| crystal | case | functional | remark | ¹⁷O quadrupole coupling constant (C_Q) [MHz] |
|---|---|---|---|---|
| a-InGaZnO4 cooled at a rate of 270 × 10¹² K/s | O atom (bonded to 2 In and 1 Ga at 1.81 to 2.14 Å), quenched sample no. 6, free of defects | r²SCAN with semicore states | such values missed their lab check; a learned potential made the glass | 4.77 |